- Nb4N5 [I4/m]: DFT-r2SCAN E_form -1.23 eV/atom
- MgSi8C8 [R-3m]: DFT-r2SCAN E_form -0.25 eV/atom
- L21 Fe2TiGe, temperature: 600, bands: hse06, doping: 21: r2SCAN's bands fitted to HSE06's (with spin-orbit coupling) band gap Eg used in the calculation (HSE06 including spin–orbit interaction, overlap counted as negative) 1.74 eV
- chalcopyrite CuAlS2 [I-42d]: r2SCAN+rVV10 theoretical density 3.54 g/cm^3, atomisation energy per atom 4.47 eV/atom; vs observed: density 3.47 g/cm³ (chalcopyrite)
- Pd2AgHg [I4/mmm], (301) surface: DFT-r2SCAN specific surface energy 1.24 J/m2
- Ga3AlN4 [P63mc]: DFT-HSE06 total magnetic moment per atom 0.00 μB/atom
- PbPtSe3 [Pnma], temperature: 600, bands: hse06, carriers: electrons, doping: 19: strained cells' levels (r2SCAN, without spin-orbit coupling) electron DP constant 1.5 eV
- Ba2Sr2AsPH2 [P21/m]: r2SCAN+rVV10 total magnetic moment per atom 0.00 μB/atom
- Ac2Be2O5 [C2/c], (001) surface: DFT-r2SCAN specific surface energy 1.21 J/m2
- TiW5Re2 [R-3m]: DFT-r2SCAN ratio of the second-largest to the largest principal plasma energy 1, integrated solar absorptance A_sol of an optically flat surface 38 %, visible light transmittance of a film 10 nm thick 20 %, LSPR quality factor −ε′/ε″ (λ = 633 nm) 0.00, power reflection coefficient at 633 nm 54 %, polarization contrast in reflectance at 633 nm 3 points
- PdO2 [Pa-3]: DFT-HSE06 calculated band-gap energy 0.61 eV
- LaZnSi [P-6m2]: linear response in r2SCAN electron-phonon coupling constant λ (r2SCAN) 0.61
- La(N3)F2 [P21/m]: r2SCANh calculated minimum direct band gap 5.47 eV, calculated band-gap energy (incl. SOC) 5.33 eV, theoretical density 3.76 g/cm^3, energy relative to competing phases 201 meV atom⁻¹
- BaTeF6 [R-3]: r2SCAN+rVV10 E_form -2.98 eV/atom
- HfTaN2 [R-3m]: DFT-r2SCAN volume 11.1 A^3/atom
- BeMo2O4 [Ima2]: r2SCAN+U total magnetic moment per atom 0.00 μB/atom
- AgCrVO3F3 [P212121]: r2SCAN+U total magnetic moment per atom 0.00 μB/atom
- Ca2PtInGaAs3 [P-3m1]: r2SCAN+rVV10 bulk modulus B 68 GPa
- CsRb4SnP3 [C2/m]: DFT-HSE06 calculated band-gap energy 1.43 eV
- ScTi2VN2 [Amm2]: DFT-r2SCAN bulk modulus B 192 GPa
- Sc2Sn3TeO12 [Cmm2], temperature: 300: DFT-r2SCAN max. principal κL (300 K, BTE, r2SCAN) 21.42 W/(m·K), κL (avg., isotopically pure, 300 K, r2SCAN-BTE) 20.59 W/(m·K), relative weight of four-phonon processes in the scattering of heat-conducting phonons at 300 K (r2SCAN Boltzmann transport) 2.8 %, thermal-conductivity-weighted median phonon mean free path at 300 K from r2SCAN BTE calculations 112.8 nm, a-axis lattice thermal conductivity at 300 K (r2SCAN, phonon BTE) 20.99 W/(m·K), r2SCAN lattice thermal conductivity κL in the b direction at 300 K from the phonon Boltzmann equation 18.01 W/(m·K)
- Nb4CAs3 [P63/mmc], spin-orbit: if heavy: isotropic Eliashberg theory in r2SCAN Tc from the isotropic Eliashberg equations using r2SCAN with any SOC correction applied 0.0 K
- Cs7GaAs2 [Immm], wavelength: 555, thickness: 200: r2SCAN, for the best-conducting or the mean polarisation lowest plasmon energy ħω_p (highest-conductivity or averaged polarization) 1.57 eV
- CsYCd2Te4 [C2/m], (001) surface: r2SCAN+rVV10 ionisation energy 3.60 eV